Computed values

According to DFT-PBEsol, a two-dimensional crystal of SnSSe has a hole effective mass (harmonic mean over directions) of 0.421 m0. At the DFT (r2SCAN) level, Cd3F2Br4 (I4/mmm) (remark: doubtful) shows a hole effective mass (harmonic mean over directions) of 1.391 m0.